Calculated properties

C4H8Cl3MnN in Cmc21 / HSE / calculated E_gap 5.36 eV
Hf2GeSi in P21/m / HSE / calculated E_gap 0.00 eV